We ran DFT (PBEsol) on ScAlSi₂O₇ (C2, monoclinic) (at the lattice parameters of LuAlSi₂O₇) and found that its lowest optical-branch frequency at the BZ center (negative for an imaginary mode) is 104.5 1/cm, its mean high-frequency relative permittivity is 3.452 and its polarization-averaged long-wavelength refractive index is 1.858.
When CaIn₂Zn₂ (Fmmm, orthorhombic) is calculated with r²SCAN+rVV10, the density of states N(E) averaged over approximately EF ± 0.4 eV is 0.361 states/eV per atom.
When SrMg₂Ti₂O₇ (Imm2, orthorhombic) (-3% [100] uniaxial strain, lateral dimensions fixed) is calculated with MACE-MPA-0 (machine-learned potential), the strain energy is 9.124 meV/atom and the uniaxial stress σ (positive in tension) is -8.764 GPa.
When Pt5Au (P4/mmm) (at 10 GPa) is calculated with WC, the density of states N(E) averaged over approximately EF ± 0.2 eV is 1.448 states/eV per atom.
We ran rVV10 on HfSe₂BrCl (P1, triclinic) and found that its bulk modulus B is 26 GPa.
We ran r2SCAN meta-GGA on Hf₂ZrTa₃Ti₆ (Cmmm, orthorhombic) and found that its cell volume per atom is 19 Å³/atom.
When In₄AlN₂Sb₃ (R3m, rhombohedral) is calculated with PET-OMat-S (machine-learned potential), the formation energy per atom is 0.2 eV/atom.
When Pt₃GeSi₂ (Cm, monoclinic) (at the lattice parameters of Pt₃PdSi₂) is calculated with vdW-DF3-opt2, the calculated electronic band gap is 0.0 eV.
We ran PET-OMat-S (machine-learned potential) on Ti₂Ge (P6₃/mmc, hexagonal) and found that its formation energy per atom is -0.6 eV/atom.
When Mg₃ZnS₄ (P4̄3m, cubic) is calculated with r²SCAN+D3(BJ)-ATM, the low-frequency dielectric constant is 7.
We ran r2SCAN meta-GGA on MnCoZn₄ (P4/mmm, tetragonal) (remark: doubtful; without LO-TO splitting) and found that its highest Γ-point phonon frequency is 229 1/cm.
We ran DFT (PBEsol) on BaSrAl₂Ga₂O₈ (P3̄, trigonal) (-0.5% isotropic strain within the (0001) plane) and found that its lowest optical-branch frequency at the BZ center (negative for an imaginary mode) is 62.24 1/cm, its mean high-frequency relative permittivity is 3.321, its polarization-averaged long-wavelength refractive index is 1.822 and its birefringence n∥ − n⊥ relative to the optic axis is -0.049.